Simulation summary

1. TaNb3N5 [Cm]: PET-MAD-S 1.6 (machine-learned potential) transverse wave speed cT in a polycrystalline solid 3.898 km s⁻¹, Debye temperature from elastic constants 577.6 K
2. tetragonal BaNb₇O₉ [P4/mmm, #123], C substituting for O (site 3 of 4), 11.1% C: optPBE-vdW mean density of states in a window of roughly ±0.4 eV centred on EF 0.324 states/eV per atom
3. rhombohedral Ti₃AlC [R-3m, #166], Tl substituting for Al, 1 in 7: HSE ΔE_sub 0.65 eV
4. triclinic In₄Ga₃Te₆Se [P-1, #2], neutral interstitial In, 28-atom cell, from the pure elements: OFR2 (remark: doubtful: it includes the strain energy of another functional's geometry) E_form 0.60 eV